Computed values

Q: What does PBE+U give for CsFe2P6O18 [Cm]?
A: The magnetic moment per atom is 0.33 Bohr magnetons per atom.

Q: What does DFT (PBEsol) give for PdNi2 [Immm]?
A: The magnetic moment per atom is 0.55 Bohr magnetons per atom.

Task: estimate the revPBE result for CuCo2O4 [R3m] (+3% uniaxial strain along [0001]).
Answer: magnetic moment per atom 0.14 Bohr magnetons per atom

Task: estimate the DFT (PBE) result for La2TiCrCo15 [R3m].
Answer: magnetic moment per atom 0.86 Bohr magnetons per atom

Task: estimate the DFT (PBEsol) result for GdCu5 [P6/mmm].
Answer: magnetic moment per atom 1.21 Bohr magnetons per atom

Task: estimate the DFT (PBE) result for Au3CdNiSe4 [P-43m] (at the lattice parameters of Ag3CdNiSe4).
Answer: magnetic moment per atom 0.09 Bohr magnetons per atom

Q: What does r2SCAN meta-GGA give for SrPbNd4O8 [Amm2]?
A: The magnetic moment per atom is 0.86 Bohr magnetons per atom.

Q: What does r2SCAN meta-GGA give for Mg2MnGaO5 [Ima2]?
A: The magnetic moment per atom is 0.00 Bohr magnetons per atom.